Simulation summary

DFT-PBE predicts that triclinic TeSe$_5$ in P1 (remark: doubtful: it relaxed to a cell whose proportions differ from the given one's by over 8%) has a ΔE$_{mix}$ vs. P3121 Te and P3121 Se of -0.852 meV per atom.